DFT results

Formula; Space group; System; Functional; Remark; Result
Si (silicon); Fd-3m, #227; intrinsic stacking fault on (111), 2% in-plane biaxial tension (strain); HSE06 on r2SCAN geometries; not checked against measurements; fault energy per unit area 77.0 mJ/m²
Si(OEt)4 adsorbed on β-Si3N4(0001) with 6.0 OH and 6.0 NH per nm²; -; coverage 0.67 per nm², intact; r2SCAN+rVV10; "not checked against measurements; the surface is metastable, as it has a lower form"; ΔE_ads (negative means binding) -1.17 eV
gas-phase reaction SeH(NEt2) → SeH + NEt2; -; -; PBE0-D3(BJ); not checked against measurements; "bond dissociation enthalpy at 298 K 191.8 kJ/mol; ΔS(298 K, 1 bar) for the reaction 164 J/(mol K)"
WSi2; -; step along [1-11] on the (110) surface, C11b structure, unreconstructed, one layer high, from the vicinal (3 2 -1) surface with terraces 9.8 Å wide, lowest-energy edge termination in PBEsol at midway chemical potentials, whose least coordinated atom is Si with 5 neighbours, stoichiometric; PBEsol; the same calculation in r2SCAN+rVV10 missed its lab check; "step energy per repeat unit along the edge 438 meV; step line energy 97.0 meV/Å"
step Ta(CH3)4Cl* + H* → Ta(CH3)3Cl* + CH4* on Al3Ta(110) with Al termination; -; -; r2SCAN+rVV10//rev-vdW-DF2; "the same calculation in rev-vdW-DF2 missed its lab check; a lower path, on which other bonds change too, may exist; a lower minimum lies just before the saddle"; transition-state energy relative to the separately adsorbed reactants 0.58 eV
clean (110) facet of Mo; -; "reaction [CHO2]* + MoCl5 → Cl* + [CHO2]MoCl4* at a full inhibitor layer of HCOOH (bound by HCOOH → CHO2* + ½ H2; 7.2 per nm²), in-plane cell area 1.54 nm², pressure of the gas 10 Pa"; transition-state theory on r2SCAN+rVV10; "not checked against measurements; each molecule is taken to wait as the bound ion; from a constrained structure, not a true saddle; the adsorbed precursor is ionized, so this holds only at about one per cell; the constraint may raise the top; the product can fall back, so it assumes a further step that takes 1 s; with estimated vibrations"; "log10(net TOF / s⁻¹) at 250 °C, without competing reactions -7.1; log10(net TOF / s⁻¹) at 400 °C, without competing reactions -6.4; log10(net TOF / s⁻¹) at 550 °C, without competing reactions -7.7"
La interstitial in a-LaAlO3; -; Fermi level in the centre of the gap; PBEsol on r2SCAN geometries; "not checked against measurements; a learned potential made the glass"; ground-state charge state 3 e
gaseous HCOOH; -; 10 Pa in 100 Pa N2; unimolecular rate theory on PBE0-D3(BJ); the same calculation in ωB97M-V missed its lab check on main-group rates; "log10 k_uni (k_uni in s⁻¹, summed over all one-step decomposition channels) at 100 °C -26.2; log10 k_uni (k_uni in s⁻¹, summed over all one-step decomposition channels) at 200 °C -18.0; log10 k_uni (k_uni in s⁻¹, summed over all one-step decomposition channels) at 300 °C -12.8; log10 k_uni (k_uni in s⁻¹, summed over all one-step decomposition channels) at 400 °C -9.1; temperature needed for one-step unimolecular decomposition at a total rate of 0.01 s⁻¹ 755 °C"
polar orthorhombic (Pca21) ZrO2 with Ba on 3.12% of the cation sites and compensating vacancies on 1.56% of the O sites; -; (111) film at -1% biaxial strain, one quasi-random Zr31BaO63 cell, uniform polarization reversal with oxygen crossing the cation planes, through Pbcm; PBEsol; "the same calculation in r2SCAN+rVV10 missed its lab check; real films switch at far lower fields"; "forward-switching intrinsic Ec, from the steepest gradient of the energy–polarization path 15.7 MV/cm; backward-switching intrinsic Ec, from the steepest gradient of the energy–polarization path 14.9 MV/cm"
gaseous Si(allyl)Me3; -; name: (allyl)trimethylsilane; CCSD(T)//ωB97X-D3(BJ); not checked against measurements; "IE_v 9.09 eV; first adiabatic ionization energy 8.36 eV"
N at the coincidence heterointerface of Rh(111) on Si-terminated 3C-SiC(111); -; energetically preferred site, 0.75 nm² of interface per solute atom, 4:3 surface cells matched at 30°, mismatch strain of 0.7% and 0.7% taken up by SiC; r2SCAN; an idealized interface, with no sites tried inside the SiC; "distance between the nitrogen solute and its closest rhodium neighbor 1.88 Å; QTAIM charge of the N solute -0.80 e; atomic volume of the N solute (Voronoi) 9.8 Å3"
Zr dopant on the Hf site at the 180° (110) domain wall in orthorhombic Pca2_1 Hf0.5Zr0.5O2; -; with the tetragonal pattern reversed and the polar layers in register, cations ordered in planes that alternate along c, charge 0, defect at (0, 0, 0) of the non-polar parent's cell, one defect per 74 Å² of wall; LDA on r2SCAN+rVV10 geometries; not checked against measurements; "binding energy of the defect to the domain wall, positive for attraction 0.001 eV; magnitude of the energy change of the defect from one domain to the other 0.000 eV"